Simulation summary

According to DD-RSH-CAM, barium incorporated on the molybdenum sublattice in 2H-MoSe2 has a distance from the Ba atom to its nearest neighbour, Se (charge +1) of 2.81 Å, a displacement of the Ba atom from the lattice site (charge +1) of 0.69 Å, a distance from the Ba atom to its nearest neighbour, Se (charge 0) of 2.83 Å, a displacement of the Ba atom from the lattice site (charge 0) of 0.53 Å, a distance from the Ba atom to its nearest neighbour, Se (charge -1) of 2.85 Å and a displacement of the Ba atom from the lattice site (charge -1) of 0.33 Å.